Calculated properties

## PbZnSeTe, sheet, two layers, parallel, Se over Zn
r²SCAN+D3(BJ) results
interlayer binding energy E_b of the two sheets: 0.259 J m⁻²

## Sb2SSe2, sheet, two layers, turned 180°, Se over S
r²SCAN+D4 results
interlayer binding energy E_b of the two sheets: 0.251 J m⁻²

## ordered InSe0.5S0.5, two-dimensional structure, two monolayers stacked with a 180° twist, sulfur above selenium
LDA results
interlayer binding energy E_b of the two sheets: 0.069 J m⁻²

## GaSe, two-dimensional structure, 2L, θ = 0°, Se aligned over a deeper Se atom
rev-vdW-DF2 results
interlayer binding energy E_b of the two sheets: 0.232 J m⁻²

## SiP, two-dimensional structure, bilayer, 0° twist, P atop Si
rVV10 results
interlayer binding energy E_b of the two sheets: 0.358 J m⁻²

## BSe, two-dimensional structure, bilayer, 180° twist, Se on top of Se
r²SCAN+rVV10 results
interlayer binding energy E_b of the two sheets: 0.183 J m⁻²

## LaFI2, two-dimensional structure, bilayer, parallel stacking, I over I
PET-MAD-S 1.6+D3(BJ) (machine-learned potential) results
interlayer binding energy E_b of the two sheets: 0.141 J m⁻²

## Sc2Se3, two-dimensional structure, 2L, θ = 0°, Se aligned over a deeper Se atom
PET-MAD-S 1.6+D3(BJ) (machine-learned potential) results
interlayer binding energy E_b of the two sheets: 0.343 J m⁻²